1. silicon, oxygen-sulfur pair (O_i–S_Si), lowest-energy structure taken separately for each charge: r2SCAN relaxation volume (charge 0) 4.4 Å³, slope of the formation energy with tensile biaxial strain in the (001) plane (charge 0, minimum over orientations) -115 meV/%, slope of the formation energy with tensile biaxial strain in the (001) plane (charge 0, maximum over orientations) 128 meV/%, slope of the formation energy with tensile strain under uniaxial stress along [110] (charge 0, minimum over orientations) -85 meV/%, slope of the formation energy with tensile strain under uniaxial stress along [110] (charge 0, maximum over orientations) 104 meV/%